Calculated properties

With DFT-r2SCAN, we obtain for S substituting for Sb in InAlNSb [R3m] (1 in 7) a substitution energy of -2.3 eV.

Calculations on an Au$_{Ni}$ center in CaMgNi$_4$ [F-43m] (substitution level 1/16) with DFT-PBEsol yield a substitution energy of -0.6 eV.